DFT results

When Cu7S4 [Pnma, no. 62] is calculated with r2SCAN+rVV10, the incompressibility is 94 GPa.

We ran LDA on InAlO3 [Pnma, no. 62] and found that its calculated E_gap is 2.7 eV.

When BeCN2 [I-4m2, no. 119] is calculated with r²SCAN, the D_calc is 2.15 g/cm3, the formation energy with respect to competing phases is 57 meV per atom and the cohesive energy per atom is 5.79 eV per atom.

When Ba2Nd2Cd2H [I-4, no. 82] is calculated with r2SCAN+rVV10, for its lowest face, the surface energy γ is 0.37 J m⁻² and the work function is 2.65 eV.